Task: estimate the r²SCAN result for an In atom (bonded to 6 O; 3.20 Å from the defect) at interstitial H (charge -1; as a hydroxyl; nearest metals In at 2.5 Å, Zn at 2.6 Å, In at 2.7 Å, In at 2.7 Å and In at 3.0 Å) in a-InGaZnO (In:Ga:Zn = 4:1:1) (remark: not checked against measurements; a learned potential made the glass; it may ionize in a larger cell; metals trap two of the electrons, and in HSE06 such forms are almost never as stable as charge +1; without the cell's charged background, about 0.2 eV higher per unit of positive charge; with the core hole its sign may differ).
Answer: initial-state In 1s binding-energy shift (relative to its element's mean in the defect-free film) -0.13 eV and initial-state In 1s binding-energy shift (relative to the same atom without the defect) 0.07 eV

Q: What does r²SCAN give for an In atom (bonded to 5 O; 3.73 Å from the defect) at an O vacancy holding one H (charge -1; as H on metal; the missing O was bonded to 1 In, 1 Ga and 1 Zn; nearest metals Ga at 2.0 Å, In at 2.1 Å, Zn at 2.4 Å, In at 3.2 Å and Zn at 3.5 Å) in a-InGaZnO (In:Ga:Zn = 1:1:4) (remark: not checked against measurements; a learned potential made the glass; it may ionize in a larger cell; metals trap two of the electrons, and in HSE06 such forms are almost never as stable as charge +1; without the cell's charged background, about 0.2 eV higher per unit of positive charge; with the core hole its sign may differ)?
A: The initial-state In 1s binding-energy shift (relative to its element's mean in the defect-free film) is 0.37 eV and the initial-state In 1s binding-energy shift (relative to the same atom without the defect) is 0.01 eV.

Q: What does r²SCAN give for an In atom (bonded to 6 O; 3.94 Å from the defect) at an O vacancy holding one H (charge +1; as H on metal; the missing O was bonded to 1 In, 1 Ga and 1 Zn; nearest metals Zn at 1.8 Å, Ga at 2.0 Å, In at 2.7 Å, Zn at 3.3 Å and Zn at 3.4 Å) in a-InGaZnO (In:Ga:Zn = 5:1:6) (remark: not checked against measurements; a learned potential made the glass; without the cell's charged background, about 0.2 eV higher per unit of positive charge; with the core hole its sign may differ)?
A: The initial-state In 1s binding-energy shift (relative to its element's mean in the defect-free film) is -0.54 eV and the initial-state In 1s binding-energy shift (relative to the same atom without the defect) is -0.19 eV.

Task: estimate the r²SCAN result for an In atom (bonded to 5 O and 1 H; to 5 O without the defect; 1.77 Å from the defect) at interstitial H (charge -1; as H on metal; nearest metals Zn at 1.6 Å, In at 1.8 Å, Ga at 2.5 Å, Zn at 3.0 Å and In at 3.2 Å) in a-InGaZnO4 obtained at a quenching rate of 270 K ps⁻¹ (remark: not checked against measurements; a learned potential made the glass; usually not the lowest form at this charge; without the cell's charged background, about 0.2 eV higher per unit of positive charge; with the core hole its sign may differ).
Answer: initial-state In 1s binding-energy shift (relative to its element's mean in the defect-free film) -0.14 eV and initial-state In 1s binding-energy shift (relative to the same atom without the defect) -0.33 eV

Task: estimate the r²SCAN result for an In atom (bonded to 6 O; 3.29 Å from the defect) at interstitial H (charge -1; as a hydroxyl; nearest metals In at 2.6 Å, In at 2.7 Å, In at 3.0 Å, In at 3.2 Å and In at 3.2 Å) in amorphous In2O3 (remark: not checked against measurements; a learned potential made the glass; it may ionize in a larger cell; metals trap two of the electrons, and in HSE06 such forms are almost never as stable as charge +1; includes a lasting rearrangement of the glass; without the cell's charged background, about 0.2 eV higher per unit of positive charge; with the core hole its sign may differ).
Answer: initial-state In 1s binding-energy shift (relative to its element's mean in the defect-free film) -0.22 eV and initial-state In 1s binding-energy shift (relative to the same atom without the defect) -0.02 eV

Q: What does r²SCAN give for an In atom (bonded to 6 O; 3.31 Å from the defect) at an O vacancy holding one H (charge -1; as H on metal; the missing O was bonded to 3 In; nearest metals In at 2.1 Å, In at 2.2 Å, In at 2.4 Å, Ga at 2.9 Å and In at 3.5 Å) in amorphous In-Ga-Zn oxide (In:Ga:Zn = 10:1:1) (remark: not checked against measurements; a learned potential made the glass; it may ionize in a larger cell; metals trap two of the electrons, and in HSE06 such forms are almost never as stable as charge +1; includes a lasting rearrangement of the glass; without the cell's charged background, about 0.2 eV higher per unit of positive charge; with the core hole its sign may differ)?
A: The initial-state In 1s binding-energy shift (relative to its element's mean in the defect-free film) is -0.48 eV and the initial-state In 1s binding-energy shift (relative to the same atom without the defect) is 0.09 eV.

Q: What does r²SCAN give for an In atom (bonded to 6 O; 4.00 Å from the defect) at an O vacancy (charge +2; the missing O was bonded to 3 In and 1 Ga; nearest metals In at 2.3 Å, In at 2.3 Å, Ga at 2.5 Å, In at 2.6 Å and In at 3.4 Å) in a-InGaZnO (In:Ga:Zn = 5:1:3) (remark: not checked against measurements; a learned potential made the glass; without the cell's charged background, about 0.2 eV higher per unit of positive charge; with the core hole its sign may differ)?
A: The initial-state In 1s binding-energy shift (relative to its element's mean in the defect-free film) is 0.15 eV and the initial-state In 1s binding-energy shift (relative to the same atom without the defect) is 0.25 eV.

Q: What does r²SCAN give for an In atom (bonded to 5 O; 2.72 Å from the defect) at interstitial H (charge -1; as H on metal; nearest metals Zn at 1.6 Å, Zn at 1.6 Å, In at 2.7 Å, Zn at 3.1 Å and Zn at 3.2 Å) in a-InGaZnO (In:Ga:Zn = 1:3:6) (remark: not checked against measurements; a learned potential made the glass; usually not the lowest form at this charge; includes a lasting rearrangement of the glass; without the cell's charged background, about 0.2 eV higher per unit of positive charge; with the core hole its sign may differ)?
A: The initial-state In 1s binding-energy shift (relative to its element's mean in the defect-free film) is 0.23 eV and the initial-state In 1s binding-energy shift (relative to the same atom without the defect) is 0.11 eV.